- β-phase Si$_{3}$N$_{4}$(0001) covered by 6.0 OH and 6.0 NH per nm², reaction N-H* + Ru(dmpd)2 → N-Ru(dmpd)* + Hdmpd (Ru(dmpd)2 = bis(2,4-dimethylpentadienyl)ruthenium), 1.50 nm² periodic slab, gas held at 10 Pa: transition-state theory on optB88-vdW//r²SCAN+rVV10 (remark: r2SCAN+rVV10 missed its lab check on sticking probabilities; a higher saddle may lie on the way; the slab has a lower form; with estimated vibrations) log10 of the rate constant of the reaction from the adsorbed state in s⁻¹ (250 °C) -7.7
- clean (110) surface of molybdenum, reaction Hf(NMe2)4 → Hf(NMe2)3* + NMe2* (Hf(NMe2)4 = tetrakis(dimethylamido)hafnium) at a full inhibitor layer of pyridine (bound by pyridine → C5H4N* + ½ H2; 4.6 per nm²), 1.54 nm² periodic slab, gas held at 10 Pa: transition-state theory on optB88-vdW//r²SCAN+rVV10 (remark: not checked against measurements; a higher saddle may lie on the way; with estimated vibrations) log10 of the rate constant of the reaction from the adsorbed state in s⁻¹ (250 °C) -27.8
- Cu2O(100) with 5.6 bridging OH per nm² (a model of copper's native oxide), reaction O-H* + Ru(cymene)(chd) → O-Ru(chd)(cymene·H)* (Ru(cymene)(chd) = (1,3-cyclohexadiene)(p-cymene)ruthenium), 1.43 nm² cell, gas at 10 Pa: transition-state theory on rev-vdW-DF2//r²SCAN+rVV10 (remark: this method missed its lab check on sticking probabilities; a lower path may exist; crowded by its periodic images; with estimated vibrations) log10 of the rate constant of the reaction from the adsorbed state in s⁻¹ (250 °C) -6.0
- amorphous SiO$_{2}$ film surface with an areal OH density of 4.1/nm², reaction O-[C3H9Si]* + Hf(OtBu)4 → O-Hf(OtBu)3* + [C3H9Si]OtBu (Hf(OtBu)4 = tetrakis(tert-butoxo)hafnium) at a full inhibitor layer of (dimethylamino)trimethylsilane (bound by SiMe3(NMe2) + H* → SiC3H9* + C2H7N; 2.8 per nm²), less one molecule per cell,, 1.45 nm² periodic slab, gas held at 10 Pa: transition-state theory on ωB97M-V//r²SCAN+rVV10 (remark: not checked against measurements; one patch of a glass that a learned potential made; the slab has a lower form; with estimated vibrations) log10 of the rate constant of the reaction from the adsorbed state in s⁻¹ (250 °C) -15.8
- bare W(110), reaction OctPO3H2 → C8H18O3P* + H* (by C-H scission; OctPO3H2 = octylphosphonic acid), 1.48 nm² cell, gas at 10 Pa: transition-state theory on rev-vdW-DF2//r²SCAN+rVV10 (remark: this method missed its lab check on sticking probabilities; crowded by its periodic images; with estimated vibrations) log10 of the rate constant of the reaction from the adsorbed state in s⁻¹ (250 °C) 6.7
- amorphous Al$_{2}$O$_{3}$ film surface with an areal OH density of 7.2/nm², reaction GaMe3 → GaMe2* + Me* (GaMe3 = trimethylgallium), 1.11 nm² periodic slab, gas held at 10 Pa: transition-state theory on HSE06-D3(BJ)//r²SCAN+rVV10 (remark: r2SCAN+rVV10 missed its lab check on sticking probabilities; includes a surface proton's move; one patch of a glass that a learned potential made; other bonds change too; the slab has a lower form; with estimated vibrations) log10 of the rate constant of the reaction from the adsorbed state in s⁻¹ (250 °C) -2.8
- clean (0001) surface of ruthenium, reaction [C6H17N2Si]* + HfCp(OMe)3 → OMe* + [C6H17N2Si]Hf(C5H5)(OMe)2* (HfCp(OMe)3 = (cyclopentadienyl)trimethoxohafnium) at a full inhibitor layer of bis(dimethylamino)dimethylsilane (bound by SiMe2(NMe2)2 → SiC6H17N2* + ½ H2; 1.9 per nm²), 1.57 nm² periodic slab, gas held at 10 Pa: transition-state theory on optB88-vdW//r²SCAN+rVV10 (remark: not checked against measurements; from a constrained structure, not a true saddle; with estimated vibrations) log10 of the rate constant of the reaction from the adsorbed state in s⁻¹ (250 °C) -17.3
- amorphous HfO2 with 6.7 OH per nm², reaction O-H* + Ru(EtCp)2 → O-Ru(EtCp)* + EtCpH (Ru(EtCp)2 = bis(ethylcyclopentadienyl)ruthenium) at a full inhibitor layer of ethanol (bound by EtOH + OH* → C2H5O* + H2O; 5.9 per nm²), 1.19 nm² cell, gas at 10 Pa: transition-state theory on HSE06-D3(BJ)//r²SCAN+rVV10 (remark: not checked against measurements; from a constrained structure, not a true saddle; one patch of a glass that a learned potential made; with estimated vibrations) log10 of the rate constant of the reaction from the adsorbed state in s⁻¹ (250 °C) -56.9
- bare Cu(111), reaction [C4H10N]* + HfCl4 → Cl* + [C4H10N]HfCl3 at a full inhibitor layer of butylamine (bound by BuNH2 → C4H10N* + ½ H2; 6.1 per nm²), 1.48 nm² cell, gas at 10 Pa: transition-state theory on optB88-vdW//r²SCAN+rVV10 (remark: not checked against measurements; from a constrained structure, not a true saddle; with estimated vibrations) log10 of the rate constant of the reaction from the adsorbed state in s⁻¹ (250 °C) -15.2
- hydroxylated monoclinic ZrO2(-111), with 4.5 bridging OH per nm², reaction O-H* + RuCpEt(CO)2 → O-Ru(C5H5)(CO)2* + C2H6 (RuCpEt(CO)2 = dicarbonyl(cyclopentadienyl)(ethyl)ruthenium), 1.33 nm² cell, gas at 10 Pa: transition-state theory on HSE06-D3(BJ)//r²SCAN+rVV10 (remark: r2SCAN+rVV10 missed its lab check on sticking probabilities; the saddle may be that of another motion; with estimated vibrations) log10 of the rate constant of the reaction from the adsorbed state in s⁻¹ (250 °C) -3.1
- Si(100)-(2×1):H with one H per dimer atom, reaction Si-H* + SiH3Cl → Si-SiH2Cl* + H2, 1.18 nm² periodic slab, gas held at 10 Pa: transition-state theory on HSE06-D3(BJ)//r²SCAN+rVV10 (remark: r2SCAN+rVV10 missed its lab check on sticking probabilities; with estimated vibrations) log10 of the rate constant of the reaction from the adsorbed state in s⁻¹ (250 °C) -6.0